First-principles data

With PBEsol+D3(BJ), we obtain for η-AuSn4 in Ccce (+1.6% uniaxial strain along [001]) a DOS within ~0.2 eV of EF of 0.429 states/eV per atom, an energy relative to the unstrained structure of 1.389 meV atom⁻¹ and a σ_uniaxial (tensile > 0) of 1.183 GPa. With DFT-LDA, we obtain for Sc2TeSe in P-6m2 a DOS within ~0.2 eV of EF of 0.690 states/eV per atom, a Fermi-surface average of vF of 3.092 10⁵ m/s, a G_VRH of 49.98 GPa, an E_Hill of 125.5 GPa, an elastic stiffness coefficient c11 of 126.8 GPa and an elastic stiffness coefficient c12 of 43.81 GPa. Calculations on Fe3Pt3Sb2As in No. 174 (in the unit cell of Fe3Ni3Sb2As) with r2SCAN-L yield a DOS within ~0.2 eV of EF of 0.496 states/eV per atom, a spin polarisation in the vicinity of the Fermi level of -18.33 % and a highest spin moment of any atom of 2.470 Bohr magnetons. Calculations on Na3Au2I in No. 123 with DFT-LDA yield a DOS within ~0.2 eV of EF of 0.135 states/eV per atom. With HSE06 hybrid DFT, we obtain for Zr2Al3 in Fdd2 a DOS within ~0.2 eV of EF of 0.415 states/eV per atom. With DFT (PBEsol), we obtain for Sc4As3Se in No. 221 a DOS within ~0.2 eV of EF of 0.228 states/eV per atom, a G_VRH of 60.13 GPa, an E_Hill of 148.7 GPa, an elastic stiffness coefficient c11 of 216.5 GPa, an elastic stiffness coefficient c12 of 32.79 GPa and an elastic stiffness coefficient c44 of 44.99 GPa. With DFT-LDA, we obtain for Cu3ZnGa2 in No. 123 (in the unit cell of Ir3ZnGa2) a DOS within ~0.2 eV of EF of 0.260 states/eV per atom. With DFT (PBEsol), we obtain for Nb2AlSb3 in P-4m2 a DOS within ~0.2 eV of EF of 0.242 states/eV per atom, a G_VRH of 85.64 GPa, an E_Hill of 209.6 GPa, an elastic stiffness coefficient c11 of 213.8 GPa, an elastic stiffness coefficient c12 of 92.75 GPa and an elastic stiffness coefficient c13 of 63.61 GPa. Calculations on Ta3TiN2 in P3m1 with HSE06 hybrid DFT yield a DOS within ~0.2 eV of EF of 0.341 states/eV per atom. With r2SCAN meta-GGA, we obtain for PtPdNi2Si2 in P3m1 a DOS within ~0.2 eV of EF of 0.357 states/eV per atom, a Drude plasma energy ħω_p averaged over directions of 5.358 eV, a Drude plasma frequency for light polarized in the basal plane of 5.497 eV, an intraband plasma frequency ωp (E ∥ c) of 5.069 eV, a direction-averaged ρλ of 12.14 10⁻¹⁶ Ω m² and a product of resistivity and electron mean free path in the ab plane of 12.12 10⁻¹⁶ Ω m². Calculations on Co4HfTaSi4 in Cmmm with DFT (PBEsol) yield a DOS within ~0.2 eV of EF of 0.461 states/eV per atom, a G_VRH of 117.6 GPa, an E_Hill of 299.2 GPa, a ν (Hill average) of 0.272, a longitudinal sound speed in the polycrystalline material of 6.367 km/s and a polycrystalline transverse sound velocity of 3.561 km/s. With DFT (PBEsol), we obtain for ordered ScTe0.5S0.5 in No. 194 (under biaxial strain of -1.2% in the (0001) plane) a DOS within ~0.2 eV of EF of 0.299 states/eV per atom, an energy relative to the unstrained structure of 2.684 meV atom⁻¹ and a direction-averaged in-plane stress σip (positive for tension) of -1.785 GPa.